PBE run on hexagonal HfSiC2 (space group No. 186), (0001) biaxial strain, ε = +1.5% finished: volume = 13.5 Å³/atom
r2SCAN run on rhombohedral InBPAs (space group No. 160) finished: volume = 18.6 Å³/atom